Simulation summary

When a lone Co adatom on 1.5% biaxially compressed Al(111) is calculated with r²SCAN+rVV10 (remark: this method missed its lab check on metal adatoms; functionals disagree on its spin; one such structure, met by chance), the adsorption energy from the free atom, once it has entered or rearranged the surface is -4.681 eV.